First-principles data

According to r2SCAN+U, Ni3Sb4O6F6 [I-43m] has a magnetization M of 0.00 μB/atom.
At the r2SCAN+U level, NiV2O6 (nickel metavanadate) [P-1, triclinic] shows a magnetization M of 0.22 μB/atom.
According to r2SCAN, Ca2FeRhO6 [P-1, triclinic] has a magnetization M of 0.20 μB/atom.
At the r2SCAN level, Gd2WO6 [P212121, orthorhombic] shows a magnetization M of 0.00 μB/atom.